compound, symmetry, method, bulk modulus B [GPa]
HfZrO4, P-1, DFT-r2SCAN, 198
YAl, Pm-3m, DFT-r2SCAN, 66
CrRhAs, P-62m, DFT-r2SCAN, 161
monoclinic Cu3 O6 Sc1, C2/m, DFT-r2SCAN, 89
orthorhombic Co2 Sc3 Si3, Cmcm, DFT-r2SCAN, 126
HgZr(AsO4)2, C2/m, r²SCAN+rVV10, 45
triclinic Ca3 Co4 Hg1 O32 P8 Sr4, P1, r²SCAN+U, 83
orthorhombic Ga3 Nd3 Ru2, Cmcm, DFT-r2SCAN, 86
orthorhombic Ba3 O1 Te2, Pnma, r²SCAN+rVV10, 32
tetragonal Si4 W3, I4/mmm, DFT (LDA), 254
SrZrSe3, Pnma, r²SCAN+rVV10, 52
Hg2CdTe2Se, Cmc21, DFT-r2SCAN, 43
monoclinic Ba1 O11 Ti5, P21/c, DFT-r2SCAN, 140
cubic Ir2 Nd1, Fd-3m, DFT-PBEsol, 206
monoclinic Ge2 O6 Sn1, C2/c, DFT-r2SCAN, 78
rhombohedral K1 Pt2 Se3, R-3m, r²SCAN+rVV10, 35